First-principles data

1. (01-11) trigonal selenium surface, terminated by half a plane of Se, with Se and Se beneath, from the bulk band edges: HSE06 ionization potential 5.42 eV [observed: Se (P3121): ionisation energy = 6 eV (photoemission threshold)]